Pb2SnS2Se (P-3m1), (10-10) surface, 10.9 Å film by LDA (remark: doubtful: it includes the strain energy of another functional's geometry) → surface energy per unit area 0.47 J m⁻²
francium copper oxide (FrCuO) (Cmcm, No. 63), (100) surface plane, 9.1 Å film by r2SCAN → surface energy per unit area 0.25 J m⁻²
PdNi5 (P-62m), (10-10) surface, 7.5 Å film by HSE12s (remark: doubtful: it includes the strain energy of another functional's geometry) → surface energy per unit area 1.19 J m⁻²
thallium manganese tin telluride (Tl<sub>2</sub>MnSnTe<sub>4</sub>) (I-42m, No. 121), (100) surface plane, 8.4 Å film by r2SCAN (remark: not the ground state) → surface energy per unit area 0.18 J m⁻²
intermetallic PtAu<sub>4</sub>Ag<sub>4</sub>(110) (I4/mmm, No. 139), 12.1 Å film by PET-OMat-S (machine-learned potential) → surface energy per unit area 0.83 J m⁻²
intermetallic YZr<sub>4</sub>Ru<sub>5</sub>(110) (P4/mmm, No. 123), 9.2 Å film by HSE06 (remark: doubtful: it includes the strain energy of another functional's geometry) → surface energy per unit area 2.37 J m⁻²
Sc2FeCo3 (P63/mmc), (10-10) surface, 8.4 Å film by PET-OMat-S (machine-learned potential) → surface energy per unit area 1.78 J m⁻²
hafnium nickel telluride (HfNi<sub>2</sub>Te<sub>3</sub>) (C2/m, No. 12), (110) surface plane, 11.2 Å film by PBEsol → surface energy per unit area 0.56 J m⁻²
barium hafnium arsenide (BaHfAs<sub>2</sub>) (P6<sub>3</sub>/mmc, No. 194), (11-20) surface plane, 8.0 Å film by r2SCAN → surface energy per unit area 0.76 J m⁻²
yttrium nickel aluminum germanide (YNiAl<sub>4</sub>Ge<sub>2</sub>) (R-3m, No. 166), (11-20) surface plane, 4.1 Å film by HSE06 (remark: doubtful: it includes the strain energy of another functional's geometry) → surface energy per unit area 1.26 J m⁻²
Pt4AgCu5 (P4/mmm), (101) surface, 10.8 Å film by HISS (remark: doubtful: it includes the strain energy of another functional's geometry) → surface energy per unit area 1.67 J m⁻²
intermetallic ScCo<sub>2</sub>(10-10) (P6<sub>3</sub>/mmc, No. 194), 4.1 Å film by HSE03 (remark: doubtful: it includes the strain energy of another functional's geometry) → surface energy per unit area 1.39 J m⁻²